Calculations on the (101) facet of tetragonal TaCu2AgS4 (P-42m) (terminated by a half-occupied layer of AgCu over S, from the bulk band edges) with HSE06 yield an EA of 3.27 eV.
With HSE06, we obtain for the (011) facet of orthorhombic CaNi2O5 (Pmmn) (terminated by O over Ni (out of NiO), O and NiO, from the bulk band edges) an EA of 4.62 eV.